Mo2Fe5SiB2 [P4/mbm]
functional: r2SCAN
average Mo Bader charge: 0.72 e
average Fe Bader charge: -0.06 e
average Si Bader charge: 0.15 e
average B Bader charge: -0.64 e

AgBS2 [P21]
functional: r2SCAN
CBM effective mass: 1.80 m_e

cubic GaMo4S8
functional: r2SCAN
average Ga Bader charge: 1.31 e
average Mo Bader charge: 1.28 e
average S Bader charge: -0.80 e

Sc4NTe3 [Cmmm]
functional: r2SCAN
saturation magnetization: 0.022 T
spin polarization of the density of states at the Fermi level: 11 %

LiTi3S6 [P-3m1]
functional: r²SCAN+rVV10
intraband plasma frequency: 2.37 eV
root mean square (RMS) electron velocity on the Fermi surface: 3.30 ×10⁵ m/s
λ × ρ0: 29.7 ×10⁻¹⁶ Ω m²
minimum plasma frequency: 0.55 eV
maximum plasma frequency: 2.88 eV
ρ × λ (best axis): 20.2 ×10⁻¹⁶ Ω m²

Ba2CrPaS6 [P21/c]
functional: r2SCAN
average chromium spin moment with its induced spin polarisation included: 3 μB

Sc4Rh7Si6 [Im-3m]
functional: r2SCAN
mean atomic volume: 15 Å3/atom

Sr2O(CN2) [R-3m]
functional: HSE06
calculated lowest direct bandgap: 5.07 eV
calculated E_gap with SO coupling: 4.90 eV

MoCr4Ga [F-43m]
functional: r2SCAN
elastic constant C11: 360 GPa
elastic constant C12: 180 GPa
elastic constant C44: 113 GPa

Sr3LaSb3 [Cc]
functional: r²SCAN+rVV10
elastic constant C46: 0.0 GPa

Ru3Rh [P63/mmc]
functional: r2SCAN
elastic constant C11: 576 GPa
elastic constant C12: 201 GPa
elastic constant C13: 185 GPa
elastic constant C33: 659 GPa
elastic constant C44: 153 GPa

La4ScMg [P4/mmm]
functional: r2SCAN
nearest-neighbour La–Mg distance: 3.47 Å
nearest-neighbour La–Sc distance: 3.55 Å

V2Ru2Ge [R-3m]
functional: r2SCAN
number of 3d electrons per vanadium atom in filled states: 3.9
centroid of the occupied V 3d PDOS (EF = 0): -2.36 eV
number of 4d electrons per ruthenium atom in filled states: 7.4
centroid of the occupied Ru 4d PDOS (EF = 0): -3.42 eV
number of 4s electrons per germanium atom in filled states: 1.3
centroid of the occupied Ge 4s PDOS (EF = 0): -10.52 eV

Au2(Se2O5)(SeO3)2 [C2/c]
functional: r2SCAN
effective mass of holes in the b direction: 2.6 m_e
hole mass 14° off the bc-plane normal: 12 m_e
effective hole mass along a direction tilted 14° from the c axis: 39 m_e

Co3S8 [R-3]
functional: r2SCAN
intraband plasma frequency: 1.37 eV
root mean square (RMS) electron velocity on the Fermi surface: 2.50 ×10⁵ m/s
λ × ρ0: 70.8 ×10⁻¹⁶ Ω m²
minimum plasma frequency: 1.11 eV
maximum plasma frequency: 1.49 eV
ρ × λ (best axis): 61.4 ×10⁻¹⁶ Ω m²

CsNa3Tl2I6 [C2/m]
functional: r²SCAN+rVV10
principal component of the electric field gradient at the cesium site: -5.63 ×10²¹ V/m²
η of the EFG at Cs: 0.47
Cs quadrupolar coupling magnitude: 0.467 MHz
highest zero-field quadrupole resonance frequency of the Cs nuclei: 0.098 MHz
principal component of the electric field gradient at the thallium site: -3.34 ×10²¹ V/m²
η of the EFG at Tl: 0.12